* Al$_5$PSb$_4$ [I-4, #82], +2.4% (001) biaxial strain: HSE06 hybrid DFT calculated energy band gap 1.58 eV
* iodine monobromide [P2$_1$/c, #14], external pressure of 4 GPa: BEEF-vdW calculated energy band gap 1.27 eV
* Cs2SrMnI6 [Fm-3m]: HSE06 hybrid DFT calculated energy band gap 3.69 eV
* Mg2BeHgZn2Te6 [C2], +4.5% shear deformation between [100] and [010]: HSE06 hybrid DFT calculated energy band gap 1.95 eV
* MgYGaO$_4$ [Imma, #74], same cell size and shape as MgScGaO$_4$: HSE06 hybrid DFT calculated energy band gap 4.90 eV
* Rb$_3$KI$_4$ [Cmmm, #65]: r2SCANh calculated energy band gap 5.00 eV
* Sn3Ge2SiN8 [R3m], at 3 GPa: DFT (PBEsol) calculated energy band gap 0.77 eV
* wurtz-kesterite Ag$_2$ZnSiS$_4$, under biaxial strain of +3% in the (010) plane, other dimensions fixed: DD-r2SCANH+SOC calculated energy band gap 3.19 eV [lab value: unstrained Ag2ZnSiS4 (Pc): optical gap 3.28 eV]
* La2O2BrI [P4mm]: DD-r2SCANH calculated energy band gap 5.64 eV
* AlGa$_2$P$_2$Sb [Cm, #8]: vdW-DF-C09 calculated energy band gap 0.80 eV
* Bi2S2Se [R-3m], +0.8% uniaxial strain along [1-100]: CAM-B3LYP calculated energy band gap 4.11 eV
* MgLaAgGe$_2$ [F222, #22]: HSE06 hybrid DFT calculated energy band gap 0.00 eV